First-principles data

crystal; space group; method; result
potassium hexafluorophosphate; R-3, No. 148; r²SCAN; splitting of the top two valence bands 0.12 eV
Rb2PbHfS4; C2/c, No. 15; r2SCAN+rVV10; theoretical band-gap energy 2.3 eV